Computed values

Formula; System; Functional; Remark; ΔGr at 700 K and 1 bar [kJ mol⁻¹]
gas-phase reaction ReCp(C2Me2)(CO)2 → ReCp(C2Me2)(CO) + CO; C2Me2: 2-butyne; ωB97M-V//PBE0-D3(BJ); not checked against measurements; 12
gas-phase reaction AlMeCl2(NHMe2) → AlMeCl2 + HNMe2; -; ωB97M-V//PBE0-D3(BJ); this method missed its lab check; 31